Computed values

[HSE06 on r2SCAN geometries] amorphous InGaZnO4 with a low mass density of 5.53 g cm⁻³, O atom (bonded to 2 Ga and 1 Zn at 1.83 to 1.94 Å), quenched structure 1, no defects (remark: such values missed their lab check; a learned potential made the glass): C_Q(¹⁷O) = 5.18 MHz